Computed values

HSE06 gives Sc3P2Se (space group Immm) (on the lattice of Sc3As2Se) a density of states within about 0.2 eV of the Fermi level of 0.257 states/eV per atom.
vdW-DF-cx gives tetragonal Ti2PdNiZn2In2 (space group P-4m2, No. 115) a density of states within about 0.2 eV of the Fermi level of 0.527 states/eV per atom.